First-principles data

| crystal | space group | case | method | remark | result | expt. |
|---|---|---|---|---|---|---|
| rhombohedral ordered Mg₀.₅Zn₀.₅Se | No. 166 | - | DFT (LDA) | doubtful: the cell is unstable against strain in DFT | isotropic shear modulus μ (Hill approximation) 46.40 GPa; Young's modulus E in the Hill approximation 116.1 GPa; second-order elastic constant C11 138.9 GPa; second-order elastic constant C12 48.79 GPa; second-order elastic constant C13 46.31 GPa; second-order elastic constant C33 139.6 GPa | - |
| tetragonal Ca₂AsH | No. 123 | - | DFT-PBE | - | isotropic shear modulus μ (Hill approximation) 30.87 GPa; Young's modulus E in the Hill approximation 74.73 GPa; second-order elastic constant C11 90.30 GPa; second-order elastic constant C12 33.96 GPa; second-order elastic constant C13 8.57 GPa; second-order elastic constant C33 104.7 GPa | - |
| tetragonal Pb₂SnHfO₆ | No. 123 | - | MACE-MPA-0 (machine-learned potential) | - | isotropic shear modulus μ (Hill approximation) 79.32 GPa; Young's modulus E in the Hill approximation 203.9 GPa; second-order elastic constant C11 265.8 GPa; second-order elastic constant C12 119.1 GPa; second-order elastic constant C13 94.68 GPa; second-order elastic constant C33 277.8 GPa | - |
| Mg3ZnO4 | P4/mmm | - | MACE-MPA-0 (machine-learned potential) | - | isotropic shear modulus μ (Hill approximation) 97.55 GPa; Young's modulus E in the Hill approximation 241.7 GPa; E − E(Cmmm) 4.56 meV atom⁻¹ | - |
| monoclinic ordered RuGe₀.₂₅Si₀.₇₅ | No. 4 | - | SevenNet-l3i5 (machine-learned potential) | - | isotropic shear modulus μ (Hill approximation) 56.19 GPa; Young's modulus E in the Hill approximation 149.3 GPa | - |
| antiperovskite Ca₃SnO | - | - | SevenNet-l3i5 (machine-learned potential) | - | isotropic shear modulus μ (Hill approximation) 32.08 GPa; Young's modulus E in the Hill approximation 81.07 GPa; second-order elastic constant C11 93.91 GPa; second-order elastic constant C12 38.79 GPa; second-order elastic constant C44 35.50 GPa | - |
| trigonal RhPt₃Al₆ | No. 156 | - | PET-OMat-S (machine-learned potential) | - | isotropic shear modulus μ (Hill approximation) 67.76 GPa; Young's modulus E in the Hill approximation 176.5 GPa; second-order elastic constant C11 229.4 GPa; second-order elastic constant C12 108.6 GPa; second-order elastic constant C13 100.8 GPa; second-order elastic constant C33 260.1 GPa | - |
| InAs | P63mc | on the lattice of InP | DFT (LDA) | - | isotropic shear modulus μ (Hill approximation) 24.29 GPa; Young's modulus E in the Hill approximation 67.16 GPa; second-order elastic constant C11 128.9 GPa; second-order elastic constant C12 85.24 GPa; second-order elastic constant C13 67.86 GPa | unstrained InAs (F-43m): Young's modulus = 74 GPa; unstrained InAs (zincblende, F-43m): shear modulus = 31.4 GPa (isotropic polycrystal average) |
| cubic CoHfF₆ | No. 225 | - | PET-OMat-S (machine-learned potential) | - | isotropic shear modulus μ (Hill approximation) 31.97 GPa; Young's modulus E in the Hill approximation 84.74 GPa; second-order elastic constant C11 180.9 GPa; second-order elastic constant C12 30.65 GPa; second-order elastic constant C44 16.51 GPa; ν_H 0.325 | - |
| Hf3TiSi4 | Cmmm | - | MACE-MPA-0 (machine-learned potential) | - | isotropic shear modulus μ (Hill approximation) 48.04 GPa; Young's modulus E in the Hill approximation 125.7 GPa; ν_H 0.308; isotropic aggregate V_P 4.679 km/s; polycrystalline transverse sound velocity 2.464 km/s; θ_D from elastic constants 311.6 K | - |
| tetragonal W₂Al | No. 136 | - | MACE-MPA-0 (machine-learned potential) | - | isotropic shear modulus μ (Hill approximation) 96.67 GPa; Young's modulus E in the Hill approximation 257.4 GPa; second-order elastic constant C11 394.7 GPa; second-order elastic constant C12 214.4 GPa; second-order elastic constant C13 150.0 GPa; second-order elastic constant C33 468.7 GPa | - |
| tetragonal BaSrSbCl | No. 123 | - | PET-OMat-S (machine-learned potential) | - | isotropic shear modulus μ (Hill approximation) 15.49 GPa; Young's modulus E in the Hill approximation 39.25 GPa; second-order elastic constant C11 49.03 GPa; second-order elastic constant C12 26.93 GPa; second-order elastic constant C13 7.62 GPa; second-order elastic constant C33 70.28 GPa | - |
| tetragonal Sr₂ZrVO₆ | No. 123 | - | PET-OMat-S (machine-learned potential) | - | isotropic shear modulus μ (Hill approximation) 94.43 GPa; Young's modulus E in the Hill approximation 235.5 GPa; second-order elastic constant C11 299.9 GPa; second-order elastic constant C12 79.90 GPa; second-order elastic constant C13 77.39 GPa; second-order elastic constant C33 327.6 GPa | - |
| tetragonal La₂RuAlO₆ | No. 123 | - | PET-OMat-S (machine-learned potential) | - | isotropic shear modulus μ (Hill approximation) 59.49 GPa; Young's modulus E in the Hill approximation 161.2 GPa; second-order elastic constant C11 314.4 GPa; second-order elastic constant C12 157.8 GPa; second-order elastic constant C13 91.23 GPa; second-order elastic constant C33 361.0 GPa | - |
| rhombohedral ordered In₀.₇₅Ga₀.₂₅Sb | No. 160 | - | MACE-MPA-0 (machine-learned potential) | - | isotropic shear modulus μ (Hill approximation) 18.65 GPa; Young's modulus E in the Hill approximation 48.82 GPa; second-order elastic constant C11 72.87 GPa; second-order elastic constant C12 29.42 GPa; second-order elastic constant C13 24.37 GPa; second-order elastic constant C33 80.69 GPa | - |
| NbVW2 | Cm | - | SevenNet-l3i5 (machine-learned potential) | - | isotropic shear modulus μ (Hill approximation) 53.56 GPa; Young's modulus E in the Hill approximation 149.9 GPa; highest Γ-point phonon frequency of the simulation cell 238.4 cm^-1; energy measured from that of the P2/m ordering with an unlike-pair fraction of 50% -12.37 meV atom⁻¹; ν_H 0.399; isotropic aggregate V_P 4.899 km/s | - |